Simulation summary

When the (112) surface of NaLi3CuAgSb2 [Pmm2] is calculated with r²SCAN+rVV10, the surface energy is 0.63 J m-2.
When a (210)-oriented ReRuAl surface [P4mm] is calculated with PBEsol, the surface energy is 3.08 J m-2.
When a (101̄7)-oriented GeSi surface [R3̄m] is calculated with r2SCAN (remark: may be polar), the surface energy is 1.35 J m-2.
We ran r2SCAN on the (211) surface of ε-Ti2N [P42/mnm] and found that its surface energy is 2.66 J m-2.
We ran r2SCAN on the (210) surface of BaNi2P8 [Fm-3m] (no spin) (remark: perhaps lowered by a distortion) and found that its surface energy is 0.25 J m-2.
We ran r²SCAN+rVV10 on a (301)-oriented NF₃ surface [P2₁3] and found that its surface energy is 0.08 J m-2.
When a (310)-oriented Sn₃SbAs₂ surface [I4/mmm] is calculated with r²SCAN+rVV10, the surface energy is 0.56 J m-2.
We ran r2SCAN on a (011̄2)-oriented CaAl₂TiN₄ surface [R3̄m] (remark: may be polar) and found that its surface energy is 2.63 J m-2.
When the (021) surface of Cs2Te2S [Cc] is calculated with r²SCAN+rVV10, the surface energy is 0.25 J m-2.
We ran PBEsol on the (311) surface of In7Si2O8 [Fm-3m] (remark: perhaps lowered by a distortion) and found that its surface energy is 0.26 J m-2.
When the (100) surface of Ge4SiS6 [Cc] is calculated with r²SCAN+rVV10, the surface energy is 0.15 J m-2.
We ran r²SCAN+rVV10 on the (001) surface of MgGa2SiAs4 [I-42m] and found that its surface energy is 0.99 J m-2.
When a (101)-oriented BeAl₂SiN₄ surface [I4̄2m] is calculated with r2SCAN, the surface energy is 3.06 J m-2.
We ran r²SCAN+rVV10 on the (111) surface of KSn2Br5 [I4/mcm] and found that its surface energy is 0.26 J m-2.
When a (210)-oriented CuAu-ordered GaAlAs₂ surface [P4̄m2] is calculated with r²SCAN+rVV10, the surface energy is 1.13 J m-2.
We ran r2SCAN on a (100)-oriented WRuOs surface [Ama2] and found that its surface energy is 2.68 J m-2.
When a (110)-oriented RhGa₈ surface [I4/mcm] is calculated with r2SCAN, the surface energy is 0.76 J m-2.
We ran r2SCAN on a (112̄0)-oriented K₃Zn₇TlSn₆Sb₁₀ surface [R3c] and found that its surface energy is 0.37 J m-2.
When a (210)-oriented Ca₃BSb surface [Pm3̄m] is calculated with r2SCAN, the surface energy is 0.70 J m-2.
We ran r²SCAN+rVV10 on a (001)-oriented KCu₂Se₂ surface [I4/mmm] and found that its surface energy is 0.44 J m-2.
We ran r²SCAN+rVV10 on a (112̄6)-oriented K₂Na₂Sn₂Sb₂IBr surface [R3m] (remark: may be polar) and found that its surface energy is 0.48 J m-2.
We ran r2SCAN on a (110)-oriented YTiTaO₆ surface [Cm] and found that its surface energy is 1.07 J m-2.
When a (101̄1)-oriented YNi₄B surface [P6/mmm] (treated as non-magnetic) is calculated with PBEsol, the surface energy is 2.27 J m-2.
When a (001)-oriented BePdSe₂ surface [P4₂/mmc] is calculated with r2SCAN (remark: may be polar), the surface energy is 1.51 J m-2.
When a (0001)-oriented Ag₃Au₃Ge₁₀P₁₂ surface [R3m] is calculated with r²SCAN+rVV10 (remark: may be polar), the surface energy is 1.05 J m-2.
We ran r2SCAN on a (221)-oriented δ′-LiAl₃ surface and found that its surface energy is 0.91 J m-2.
We ran r2SCAN on a (100)-oriented NaFeS₂ surface [Pna2₁] and found that its surface energy is 0.54 J m-2.
We ran r2SCAN on a (001)-oriented NaBaBr₃ surface [Pnma] and found that its surface energy is 0.20 J m-2.
When the (100) surface of LiW2O4Br5 [P-1] is calculated with r²SCAN+rVV10 (remark: perhaps lowered by a distortion), the surface energy is 0.12 J m-2.
We ran r2SCAN on a (011̄2)-oriented IrAlSi₆ surface [R3̄m] and found that its surface energy is 1.35 J m-2.
We ran r2SCAN on a (105)-oriented CaFe₂Co₂ surface [I4/mmm] (remark: perhaps lowered by a distortion) and found that its surface energy is 1.42 J m-2.
When a (101̄3)-oriented Sb₅Te₄ surface [P3̄m1] is calculated with r²SCAN+rVV10, the surface energy is 0.37 J m-2.